| Crystal | Space group | System | Method | Result | measured |
|---|---|---|---|---|---|
| 4H-SiC | P63mc | at 12 GPa, started as P63mc (form 1) | revTPSS | calculated direct band gap 3.204 eV | SiC (3C, F-43m) at ambient pressure: smallest direct gap 6.0 eV (298 K) |
| BaPbZr2O6 | No. 8 | - | MACE-MPA-0 (machine-learned potential) | structural energy difference relative to the Amm2 form 0.00 meV atom⁻¹ | - |
| VCoSi | No. 216 | (001) biaxial strain, ε = -2% | WC | average electron effective mass 0.25 m0 | - |
| LaYSc2O6 | P-3m1 | +1% biaxial strain in the (10-10) plane | GGA-PBE | c-axis lattice parameter 12.52 Å; density 4.685 g/cm3; nearest-neighbor distance averaged over all atoms 2.135 Å; shortest La–neighbor distance in the first coordination shell 2.403 Å; longest center-to-vertex distance in the La coordination polyhedron 2.413 Å; strain component in the direction normal to (10-10) -0.971 % | - |